{"compound": "MoHfGe", "space_group": "Pnma", "method": "optB86b-vdW", "remark": "doubtful: it includes the strain energy of another functional's geometry", "E_form [eV atom⁻¹]": -0.54}
{"compound": "CsInBr3", "space_group": "Fm-3m", "method": "r2SCAN+rVV10", "E_form [eV atom⁻¹]": -1.60}
{"compound": "Ca6SnSiNF", "space_group": "F-43m", "method": "r2SCAN+SOC", "E_form [eV atom⁻¹]": -1.34}
{"compound": "GaAl3Ag4Te8", "space_group": "P1", "method": "HSE06", "E_form [eV atom⁻¹]": -0.42}
{"compound": "GaBP2", "space_group": "Cmmm", "method": "r2SCAN", "E_form [eV atom⁻¹]": -0.23}
{"compound": "AlCuW", "space_group": "P3112", "method": "HSE06", "remark": "doubtful: it includes the strain energy of another functional's geometry", "E_form [eV atom⁻¹]": 0.27}
{"compound": "Cu4Ag3", "space_group": "I4mm", "method": "PBEsol", "E_form [eV atom⁻¹]": 0.07}
{"compound": "SrAl2As2", "space_group": "P63/mmc", "method": "MACE-MPA-0 (machine-learned potential)", "E_form [eV atom⁻¹]": -0.66}